Compound & Symmetry & Theory & Energy of formation [eV per atom] \\
\hline
ordered Ga0.4Al0.6Sb & Cm, no. 8 & DFT (r2SCAN) & -0.24 \\